First-principles data

trigonal BiInF6 (P3) by WC (remark: doubtful: it includes the strain energy of another functional's geometry) → total-energy difference E − E(ordered R-3) 1.785 meV/atom
trigonal MgRhF6 (P-3) by DFT-PBEsol (remark: doubtful) → total-energy difference E − E(ordered R-3) 164.2 meV/atom
trigonal CaBiF6 (P3) by WC (remark: doubtful: it includes the strain energy of another functional's geometry) → total-energy difference E − E(ordered R-3) 28.11 meV/atom
trigonal CrGaF6 (P3) by vdW-DF2 (remark: doubtful: it includes the strain energy of another functional's geometry) → total-energy difference E − E(ordered R-3) -0.411 meV/atom
rhombohedral CdLa2MnO6 (R3), ordered R3 structure with 71% unlike-atom pairs by MACE-MPA-0 (machine-learned potential) → total-energy difference E − E(ordered R-3) 120.4 meV/atom
trigonal Hf6NO (P3) by DFT-HSE06 (remark: doubtful: it includes the strain energy of another functional's geometry) → total-energy difference E − E(ordered R-3) 2.211 meV/atom
CdHfO3 (R3c), R3 order with 100% unlike pairs by MACE-MPA-0 (machine-learned potential) → total-energy difference E − E(ordered R-3) -5.714 meV/atom